4H-SiC, Gd_Si defect, 4H polytype, quasi-cubic (k) Si site, charge -1 by PBEsol (partly with r²SCAN force constants) + T-matrix (remark: not checked against measurements; the defect's scattering is probably a little low; a charged defect's resonance can depend on the cell's size; from a small supercell, whose images affect the defect strongly) -> lowest resonant phonon-scattering frequency, sharp or broad, from the scattering phase shifts 2.9 THz